First-principles data

Task: estimate the LAK + defect scattering theory result for antisite Al on the Ni sublattice (Al_Ni) in Ni₅Al₃ (space group Cmmm, orthorhombic) (Ni 4e site, a < b) (remark: not checked against measurements).
Answer: orientationally averaged specific residual resistivity (dilute limit) 20.3 μΩ cm per at.%

Task: estimate the PBEsol on HSE06 geometries result for interstitial B (Bᵢ) in BN (space group F4̄3m, cubic) (charge +2, spin 1/2, about C3v symmetry, nucleus: B with 3 N at 1.48 Å and 3 B at 1.72 Å, part of the defect and with the most spin) (remark: this charge is never the stable one).
Answer: isotropic ¹¹B hyperfine coupling constant 38.3 MHz, ¹¹B anisotropic hyperfine constant b (A∥ = a + 2b) 47.7 MHz, boron-11 quadrupole coupling constant (QCC) -1.65 MHz and net unpaired spin inside the atomic Voronoi polyhedron 0.469 electrons